First-principles data

crystal  system  theory  remark  result
reaction Mo((CH3)3CN)2* → Mo(CH3C(CH2)(CH3)N)((CH3)3CN)* + H* on Mo(111)  -  rev-vdW-DF2  -  C-H distance in the transition state (breaking bond) 1.61 Å; magnitude of the transition state's imaginary frequency (rigid slab) 1140 cm-1; net Bader charge on the adsorbate in the transition state -1.63 e; zero-point correction to the forward barrier -0.20 eV
elementary step AlH₂(N(CH₃)₂)* → AlH(N(CH₃)₂)* + H* over the Al/Co-terminated CoAl(110) slab  -  rev-vdW-DF2  this method puts whole depositions too far uphill  reaction energy (each species adsorbed separately) -0.16 eV
H-capped silicon (100)-(2×1) surface, one H on each atom of the dimers  reaction Si-H* + BuPO3H2 → Si-O2P(OH)Bu* + H2 (BuPO3H2 = butylphosphonic acid), A = 1.18 nm² per cell  r2SCAN+rVV10  -  length of the new O-Si bond in the product 1.68 Å
appearance of Cl⁺ from gaseous SbClBr under electron impact (co-products: SbBr + 2 e⁻)  -  CCSD(T)//ωB97X-D3(BJ)  not checked against measurements  thermochemical threshold energy at 0 K 16.01 eV
Pca2_1 ZrO₂:Sc with 6.25% Sc on the cation sublattice and 1.56% compensating plus 3.12% uncompensated V_O on the O sublattice  zero stress, one Zr₃₀Sc₂O₆₁ special quasirandom structure (SQS)  r2SCAN+rVV10  not checked against measurements  Hill bulk modulus 202 GPa; Hill shear modulus 98 GPa
freestanding Hf₀.₅Zr₀.₅O₂ membrane with (101) faces and 8 cation layers, derived from the polar oIII polymorph (Pca2_1)  P ∥ c, alternating Hf/Zr planes, 2 H₂O(ads)/37 Å² on each face  LDA on r2SCAN+rVV10 geometries  not checked against measurements  energy of the crystal that it was cut from relative to the bulk monoclinic (P21/c) phase 43.3 meV per cation
coherently strained V on Ti(0001)  2-layer film  r2SCAN+rVV10  the slab's magnetism may be an artefact  work function 3.73 eV; shortest distance from the first layer to substrate Ti 2.63 Å; magnitude of the top layer's Hirshfeld spin moment per atom 2.20 μB; top layer's d-band centre relative to the Fermi level 0.77 eV
gaseous Al(OMe)3  name: trimethoxoaluminium  ωB97M-V//ωB97X-D3(BJ)  not checked against measurements  vertical ionization energy 10.33 eV; adiabatic ionization energy (the cation is rearranged) 9.01 eV